First-principles data

When HfRuI4Br2 (space group C2/m, No. 12) is calculated with HSE06+D3 (remark: doubtful: the cell and its end members may not have kept one structure), the energy of mixing from HfRuI6 and HfRuBr6 in the P-31m structure is 0.746 meV/atom.
When HfRuI2Br4 (space group C2/m, No. 12) is calculated with rVV10 (remark: doubtful: the cell and its end members may not have kept one structure), the energy of mixing from HfRuI6 and HfRuBr6 in the P-31m structure is 2.362 meV/atom.